Simulation summary

Within r2SCAN+rVV10, H2S on bare beta-Ga2O3(010) (undissociated, 0.73 molecules/nm²) (remark: the surface is metastable, as it has a lower form; at best metastable, as a reacted form is lower in r2SCAN+rVV10) is found to have a d_min(S_ads-Ga_surf) of 2.44 Å, a shortest S-H···O hydrogen bond length, from adsorbate H to acceptor O of 1.76 Å and a largest Δd(S-H) on adsorption of 0.046 Å.